Q: What does r²SCAN give for HfFeIrAl (F-43m)?
A: The avg. on-site spring constant k of Hf is 291 N/m, the avg. on-site spring constant k of Fe is 172 N/m, the avg. on-site spring constant k of Ir is 264 N/m and the avg. on-site spring constant k of Al is 146 N/m.

Q: What does r²SCAN give for Na2Ca3B5O8(SO4)2(OH)2Cl (C2/c)?
A: The root-mean-square displacement of O along one axis at 298 K is 0.106 Å.

Q: What does r²SCAN give for Fe2Al3Si3 (P21/c)?
A: The root-mean-square displacement of Fe along one axis at 298 K is 0.056 Å, the root-mean-square displacement of Al along one axis at 298 K is 0.085 Å and the root-mean-square displacement of Si along one axis at 298 K is 0.079 Å.

Task: estimate the HSE06 + spin-orbit coupling result for p-type conduction in c-Na3PSe4.
Answer: Seebeck coefficient at 600 K and a carrier concentration of 1e+18 cm⁻³ 632 μV K⁻¹, Seebeck coefficient at 600 K and a carrier concentration of 1e+19 cm⁻³ 434 μV K⁻¹, Seebeck coefficient at 600 K and a carrier concentration of 1e+20 cm⁻³ 243 μV K⁻¹ and Seebeck coefficient at 600 K and a carrier concentration of 1e+21 cm⁻³ 98 μV K⁻¹

Q: What does r²SCAN+U give for ZnMn2GaO6 (P1) (at 300 K)?
A: The phonon frequency at 50% of cumulative κ_lat (grain size 100 nm) is 92 1/cm and the phonon frequency at 90% of cumulative κ_lat (grain size 100 nm) is 237 1/cm.

Task: estimate the r²SCAN result for V2AlC MAX phase (P63/mmc) (at 300 K).
Answer: v_median of heat carriers along the axis of smallest κ 2.1 km/s and median lifetime of heat-carrying phonons along the direction of lowest thermal conductivity 22 ps

Task: estimate the r²SCAN+U and HSE06 result for Mn3Cr(PO4)4 (Pm) (remark: has imaginary modes).
Answer: clamped-ion dielectric permittivity ε(∞) 3.54, optical index n 1.88, refractive index anisotropy (Δn) 0.130, normal-incidence reflectance below the band gap 0.094, electronic part of the polarisability (αel) 29.5 Å³ per formula unit and maximum polar-mode LO frequency ωLO 1226 1/cm

Task: estimate the HSE06 + spin-orbit coupling result for holes in NaSrP (P-62m).
Answer: highest power factor normalised by the relaxation time at 300 K with a Seebeck coefficient of magnitude no less than 100 microvolts per K 4.0 ×10¹⁰ W/(m K² s)

Q: What does HSE06 + spin-orbit coupling give for RhAsP (P2_1/c)?
A: The 600 K conductivity-to-relaxation-time ratio (undoped) is 0.0047 ×10¹⁸ per Ω m s and the 900 K conductivity-to-relaxation-time ratio (undoped) is 0.14 ×10¹⁸ per Ω m s.

Task: estimate the r²SCAN result for Cu2HgO4 (I4_1/a).
Answer: root-mean-square displacement of Cu along one axis at 298 K 0.071 Å, root-mean-square displacement of Hg along one axis at 298 K 0.084 Å and root-mean-square displacement of O along one axis at 298 K 0.089 Å

Q: What does r²SCAN give for SrAgF4 (C2/m) (at 300 K)?
A: The lattice thermal conductivity is 3.2 W m⁻¹ K⁻¹, the lattice thermal conductivity κl in the absence of isotopic disorder is 3.2 W m⁻¹ K⁻¹, the lattice thermal conductivity κL for 100 nm grains is 2.4 W m⁻¹ K⁻¹, the phononic thermal diffusivity is 1.3 mm²/s, the CV is 2.40 MJ/(m³ K) and the heat-capacity-weighted anharmonic linewidth (% of frequency) is 4.3.

Task: estimate the r²SCAN and r²SCAN+rVV10 result for C5H4MgN2O5 (P2_1) (remark: signs depend on the cell's orientation).
Answer: linear electro-optic coefficient r12 -0.22 pm/V and linear electro-optic coefficient r61 -0.15 pm/V